First-principles data

* Ru(PhEt)(chd) adsorbed on Ru(10-11), PhEt: ethylbenzene, chd: 1,3-cyclohexadiene: RPBE//rev-vdW-DF2 (remark: the same calculation in rev-vdW-DF2 missed its lab check) ΔE_ads (negative for stable adsorption) -0.05 eV, E_form (ref. Ru(s), CH4(g), H2(g)) 16.82 eV